DFT-HSE06 run on monoclinic zirconia, Ti_Zr–O_i pair, defect charge -1, electron spin 1/2, point symmetry ~C1 (remark: this charge is never the stable one) finished: sum of O atomic spin populations = 1.04 electrons, sum of Ti atomic spin populations = 0.00 electrons, sum of Zr atomic spin populations = -0.04 electrons